DFT results

Within r²SCAN+rVV10, the (110) surface of Ag2InGaSe4 (I-4) (remark: perhaps lowered by a distortion) is found to have a specific surface energy of 0.70 J/m^2.
Mn<sub>7</sub>Zr<sub>6</sub>(001) surface (C2/m, #12) was studied in r²SCAN+rVV10, where its specific surface energy equals 2.15 J/m^2.
La<sub>2</sub>PbSe<sub>4</sub>(100) surface (I-42d, #122) was studied in r²SCAN+rVV10, where its specific surface energy equals 0.62 J/m^2.
The (10-12) surface of Pd2InGa (P63/mmc) was studied in r2SCAN, where its specific surface energy equals 1.22 J/m^2.
Within r²SCAN+rVV10, the (010) surface of Ca2PbO4 (Pbam) is found to have a specific surface energy of 1.41 J/m^2.
Sn<sub>2</sub>Al<sub>2</sub>SrLi<sub>2</sub>(0001) surface (R-3m, #166) was studied in r2SCAN, where its specific surface energy equals 0.75 J/m^2.
Tl<sub>3</sub>AsS<sub>3</sub>(01-11) surface (R3m, #160) was studied in r²SCAN+rVV10, where its specific surface energy equals 0.36 J/m^2.
Al<sub>2</sub>Ag<sub>3</sub>Rb(100) surface (Cmcm, #63) was studied in r2SCAN, where its specific surface energy equals 0.70 J/m^2.
The (10-10) surface of BaAl2O4 (P63) was studied in r2SCAN, where its specific surface energy equals 1.49 J/m^2.
Within r²SCAN+rVV10, δ-Al<sub>3</sub>Pd<sub>2</sub>(11-20) surface is found to have a specific surface energy of 1.71 J/m^2.
Within r2SCAN, InSiO<sub>3</sub>(10-11) surface (P-31m, #162) is found to have a specific surface energy of 1.07 J/m^2.
Within r2SCAN, baddeleyite-type NbON(11-1) surface is found to have a specific surface energy of 1.31 J/m^2.
The (0001) surface of Li3YS3 (R-3) was studied in r2SCAN, where its specific surface energy equals 0.37 J/m^2.
Within r2SCAN, the (110) surface of FeSi (Pm-3m) (no spin) is found to have a specific surface energy of 1.86 J/m^2.
Within r²SCAN+rVV10, CdH<sub>4</sub>P<sub>2</sub>O<sub>4</sub>(201) surface (C2/c, #15) is found to have a specific surface energy of 0.26 J/m^2.
Within r2SCAN, Hf<sub>4</sub>AlN<sub>3</sub>(10-10) surface (P6<sub>3</sub>/mmc, #194) is found to have a specific surface energy of 1.90 J/m^2.